First-principles data

Task: estimate the HSEsol result for the (110) surface of MgSnBi2 [I-42d] (11.9 Å film).
Answer: calculated smallest direct gap 0.731 eV

Q: What does DFT (r2SCAN) give for the (010) surface of ZrNbNiP [P21/m] (3.6 Å film)?
A: The surface energy is 2.3 J/m².

Q: What does DFT (r2SCAN) give for Sr2Ca2S3O [Imm2] (remark: doubtful: the cell and its end members may not have kept one structure)?
A: The energy of mixing from SrCaO2 and SrCaS2 in the I41/amd structure is 117.8 meV/atom.

Q: What does SG4 give for Ti3Sn [Pm-3m]?
A: The density of states within about 0.4 eV of the Fermi level is 1.509 states/eV per atom.

Task: estimate the r2SCAN+D3(BJ)-ATM+SOC result for the point defect Ga(Al) (site 6 of 7) in MoAl4 [Cm] (substituted fraction x = 1/24).
Answer: substitution energy 0.0 eV

Task: estimate the DFT (PBEsol) result for TiNb4Ge3 [I4/mcm].
Answer: bulk modulus 187 GPa

Task: estimate the DFT (PBEsol) result for Sc5AsTe5 [C2/m].
Answer: elastic Debye temperature 296.8 K

Experiment gives Mn4N (Pm-3m) a saturation moment per atom of 0.24 μB (net moment per unit cell of Mn4N).
Q: What does DFT (PBEsol) give for antiperovskite tetramanganese nitride (remark: doubtful)?
A: The net moment is 0.3 μB per atom.